DFT results

BEEF-vdW gives a neutral Co vacancy (site 2 of 2) in WCo2Pt (space group I-4m2) (36-atom cell, from the pure elements) (remark: doubtful: it includes the strain energy of another functional's geometry) a formation enthalpy of 1.87 eV. MACE-MPA-0 (machine-learned potential) predicts that neutral Zr on the Al site (Zr(Al)) in Zr4GaAl (space group #124) (24-atom supercell, elemental reference states) has a formation enthalpy of 1.93 eV. r2SCAN predicts that a neutral C-site vacancy (V(C)) (site 2 of 3) in ZrTi5C6 (space group #164) (48-atom supercell, elemental reference states) has a formation enthalpy of 1.20 eV. MS0 predicts that a neutral Ca-site vacancy (V(Ca)) in CaMg2La (space group #225) (32-atom supercell, elemental reference states) (remark: doubtful: it includes the strain energy of another functional's geometry) has a formation enthalpy of 1.88 eV. MACE-MPA-0 (machine-learned potential) gives neutral Fe on the Ru site (Fe(Ru)) (site 3 of 3) in Sc6Ru5Fe (space group #71) (24-atom supercell, elemental reference states) a formation enthalpy of 0.91 eV. r2SCAN gives a neutral Sb-on-Y antisite in K2YSbTe4 (space group P2/m) (32-atom cell, from the pure elements) a formation enthalpy of 4.25 eV. r2SCAN predicts that a neutral Si interstitial in SnSi13 (space group I-4m2) (28-atom cell, Sn-rich) has a formation enthalpy of 3.74 eV. OFR2 predicts that a neutral Cd-site vacancy (V(Cd)) (next to 2 Se and 2 Te) in PbCd3Se3Te (space group #25) (32-atom supercell, elemental reference states) (remark: doubtful: it includes the strain energy of another functional's geometry) has a formation enthalpy of 2.50 eV. PBEsol gives a neutral Bi vacancy in CaMn2Bi2 (space group P-3m1) (30-atom cell, from the pure elements) a formation enthalpy of 2.61 eV. OFR2 predicts that a neutral native Al interstitial (Al(i)) in Ga5AlN5As (space group #156) (48-atom supercell, elemental reference states) (remark: doubtful: it includes the strain energy of another functional's geometry) has a formation enthalpy of 1.28 eV. rev-vdW-DF2 gives a neutral S-site vacancy (V(S)) (site 3 of 3) in W3MoS3Se5 (space group #156) (36-atom supercell, elemental reference states) a formation enthalpy of 3.67 eV. HSE06 predicts that neutral Sc on the Li site (Sc(Li)) in LiSc2NbN4 (space group #42) (32-atom supercell, elemental reference states) (remark: doubtful: it includes the strain energy of another functional's geometry) has a formation enthalpy of -2.19 eV.